DFT results

crystal  symmetry  case  functional  ionisation energy by HSE06 [eV]  electron affinity by HSE06 at the most stable face [eV]
MgHg2Te3  Cc  (010) surface  HSE06, as a correction to r2SCAN+rVV10  5.57  4.38